* C15 LaNi₂ (space group Fd3̄m): HSEsol DOS within ~0.2 eV of E_F 0.397 states/eV per atom
* Ga2 N2 Sb1 Ti3 (space group P3m1): DFT (r2SCAN) (remark: without LO-TO splitting) highest-frequency Γ mode without LO–TO splitting 592 cm-1
* Al3 Ru2 (space group I4/mmm): r²SCAN+SOC V/N 14 A^3/atom
* In4 Ni3 Pd1 (space group Im3̄m): PBEsol+SOC (remark: doubtful) DOS within ~0.2 eV of E_F 0.415 states/eV per atom